1. orthorhombic Co2 Hf1 Sn2 (Pmmn): r2SCAN electronic density of states N(EF) with SO coupling 0.28 per eV per atom